Within RPBE//rev-vdW-DF2, the reaction MoOCl4(g) + 4/3 (CH3)2NNH2(g) → Mo(s) + 4/3 CH3NCH2(g) + 2/3 N2(g) + 1/2 O2(g) + 4 HCl(g) (remark: this method missed its lab check, putting depositions too far uphill) is found to have a ΔE_elec of reaction of 3.32 eV, a free energy of reaction, ΔG_r, at 200 °C and a partial pressure of 1 bar for each gas of -0.07 eV, a free energy of reaction, ΔG_r, at 300 °C and a partial pressure of 1 bar for each gas of -0.66 eV and a free energy of reaction, ΔG_r, at 400 °C and a partial pressure of 1 bar for each gas of -1.26 eV.
Within r²SCAN+rVV10//rev-vdW-DF2, the reaction RuCp2(g) + 2 HCHO(g) → Ru(s) + 5 C2H2(g) + 2 CO(g) + 2 H2(g) (remark: this method missed its lab check, putting depositions too far uphill) is found to have a ΔE_elec of reaction of 12.11 eV, a free energy of reaction, ΔG_r, at 200 °C and a partial pressure of 1 bar for each gas of 6.75 eV, a free energy of reaction, ΔG_r, at 300 °C and a partial pressure of 1 bar for each gas of 5.79 eV and a free energy of reaction, ΔG_r, at 400 °C and a partial pressure of 1 bar for each gas of 4.83 eV.